* HfSi in Cmcm, orthorhombic: r²SCAN (remark: doubtful) average electron speed at the Fermi level 5.478 10⁵ m/s
* Ca3Zn in P-6m2: r2SCAN+D3(BJ) (remark: doubtful) average electron speed at the Fermi level 3.000 10⁵ m/s
* Sr2NiCu in R3m, rhombohedral, on the lattice of Sr2AuCu: LDA (remark: doubtful) average electron speed at the Fermi level 3.685 10⁵ m/s
* Hf2ZrRh in P4/mmm, tetragonal: PBEsol (remark: doubtful) average electron speed at the Fermi level 3.151 10⁵ m/s
* L12 Pt3Ag: AM05 (remark: doubtful) average electron speed at the Fermi level 4.072 10⁵ m/s
* In3Ge in I4/mmm, on the lattice of In3Sn: PBEsol average electron speed at the Fermi level 10.23 10⁵ m/s, directionally averaged bare plasma frequency 8.859 eV, ab-plane unscreened plasma frequency 8.592 eV, c-axis Drude plasma frequency 9.370 eV, ρ_0λ averaged over transport directions 7.851 10⁻¹⁶ Ω m², in-plane ρλ product 8.178 10⁻¹⁶ Ω m²
* PtSb2 in Fm-3m, cubic: BEEF-vdW (remark: doubtful) average electron speed at the Fermi level 7.172 10⁵ m/s
* IrCu3 in Pm-3m, cubic: SCAN+rVV10 average electron speed at the Fermi level 4.089 10⁵ m/s
* Au3Zn in Pm-3m, cubic: SCAN (remark: doubtful) average electron speed at the Fermi level 10.70 10⁵ m/s
* AgZn3 in I4/mmm, tetragonal, on the lattice of PdZn3: HSE03+SOC (remark: doubtful) average electron speed at the Fermi level 12.70 10⁵ m/s
* MgCuInSn in P3m1, trigonal: r2SCAN+SOC (remark: doubtful) average electron speed at the Fermi level 9.467 10⁵ m/s
* CaMgYZn in P4mm, tetragonal: HSE06 average electron speed at the Fermi level 3.974 10⁵ m/s
* B11 TiAg in P4/nmm, tetragonal: HSE06 (remark: doubtful) average electron speed at the Fermi level 4.334 10⁵ m/s
* TiAl3 in Pmmm: HISS (remark: doubtful) average electron speed at the Fermi level 5.952 10⁵ m/s
* CdNbNi2 in P4/mmm, tetragonal: HSE06 (remark: doubtful) average electron speed at the Fermi level 4.777 10⁵ m/s
* TiRhPtAu in Pmmm, orthorhombic: r2SCAN+SOC average electron speed at the Fermi level 2.673 10⁵ m/s
* ScAgZnAl in F-43m, cubic, +3% biaxial strain in the (001) plane: r2SCAN+rVV10 average electron speed at the Fermi level 7.818 10⁵ m/s
* Au2SbTe in P-6m2, hexagonal, on the lattice of Cu2SbTe: r2SCAN+SOC (remark: doubtful) average electron speed at the Fermi level 10.46 10⁵ m/s
* BaSrAgZn in R3m: PBEsol (remark: doubtful) average electron speed at the Fermi level 3.906 10⁵ m/s
* delafossite PtCoO2, +3% biaxial strain in the (10-10) plane: r²SCAN average electron speed at the Fermi level 5.898 10⁵ m/s, E(ε) − E(0) 30.92 meV/atom, average of the two in-plane principal stresses (tension taken as positive) 15.28 GPa
* Sn2AsTe in R-3m, rhombohedral: LDA (remark: doubtful) average electron speed at the Fermi level 7.026 10⁵ m/s
* LaHf2Ni in P4/mmm, tetragonal: optB86b-vdW (remark: doubtful) average electron speed at the Fermi level 2.642 10⁵ m/s
* Ba2SrNa in F-43m, cubic, on the lattice of Ba2SrCa: WC (remark: doubtful) average electron speed at the Fermi level 2.366 10⁵ m/s
* PdNiAuIn in Pmmm, orthorhombic, -1% biaxial strain in the (001) plane: r²SCAN (remark: doubtful) average electron speed at the Fermi level 4.317 10⁵ m/s
* RhPt3 in Pmmm, orthorhombic: PBEsol (remark: doubtful) average electron speed at the Fermi level 3.182 10⁵ m/s
* TeS in P6_3/mmc, hexagonal: LDA (remark: doubtful) average electron speed at the Fermi level 6.419 10⁵ m/s
* MgYPdRh in F-43m: LDA average electron speed at the Fermi level 4.599 10⁵ m/s
* Hf2CdC in R-3m, rhombohedral: r²SCAN (remark: doubtful) average electron speed at the Fermi level 4.539 10⁵ m/s
* BaAlZn2 in Fm-3m, cubic: HSE12s average electron speed at the Fermi level 9.680 10⁵ m/s
* MgZr2Ti in P4/mmm, tetragonal: HSE06 (remark: doubtful) average electron speed at the Fermi level 2.750 10⁵ m/s
* YGaGe2 in P4/mmm: LDA (remark: doubtful) average electron speed at the Fermi level 7.935 10⁵ m/s
* VAgGa2 in P4/mmm, tetragonal: r2SCAN+D3(BJ)-ATM (remark: doubtful) average electron speed at the Fermi level 4.194 10⁵ m/s